Computed values

Q: What does DFT-LDA give for the (100) surface of PtCu3 [I4/mmm] (5.6 Å film) (remark: doubtful: it includes the strain energy of another functional's geometry)?
A: The specific surface energy is 2.15 J/m².

Task: estimate the DFT-LDA result for the (101) facet of V5Cr4Zn [P4/mmm, no. 123] (5.7 Å thick) (remark: doubtful: it includes the strain energy of another functional's geometry).
Answer: specific surface energy 3.36 J/m²

Q: What does r2SCAN meta-GGA give for the (010) facet of Pd5NiGeSi2 [Amm2, no. 38] (22.5 Å thick)?
A: The specific surface energy is 1.51 J/m².

Task: estimate the HSE06 hybrid DFT result for the (100) facet of TiIrAl2 [I-4m2, no. 119] (9.7 Å thick) (remark: doubtful: it includes the strain energy of another functional's geometry).
Answer: specific surface energy 1.99 J/m²

Task: estimate the HSE06 hybrid DFT result for the (11-20) facet of Cd3HgS2Te2 [P3m1, no. 156] (8.7 Å thick).
Answer: specific surface energy 0.15 J/m²

Q: What does r2SCAN meta-GGA give for the (100) surface of Ag2In3 [C2/m] (4.5 Å film)?
A: The specific surface energy is 0.53 J/m².

Task: estimate the PET-MAD-S 1.6 (machine-learned potential) result for the (110) facet of La5YAg4 [P4/mmm, no. 123] (10.6 Å thick).
Answer: specific surface energy 0.80 J/m²

Task: estimate the GGA-PBEsol result for the (001) facet of CoSn4 [I41/acd, no. 142] (17.3 Å thick).
Answer: specific surface energy 0.61 J/m²

Q: What does r2SCAN meta-GGA give for the (110) facet of lithium chloride [P42/mnm, no. 136] (11.6 Å thick)?
A: The specific surface energy is 0.56 J/m².

Q: What does r²SCAN+rVV10 give for the (100) facet of HfNiSi2 [P4/nmm, no. 129] (7.3 Å thick)?
A: The specific surface energy is 2.24 J/m².

Q: What does HSEsol give for the (111) facet of Ra2Sn [Fm-3m, no. 225] (19.6 Å thick) (remark: doubtful: it includes the strain energy of another functional's geometry)?
A: The specific surface energy is 0.32 J/m².

Q: What does HSE06 hybrid DFT give for the (11-20) surface of PtSbSe [P3m1] (7.8 Å film) (remark: doubtful: it includes the strain energy of another functional's geometry)?
A: The specific surface energy is 0.74 J/m².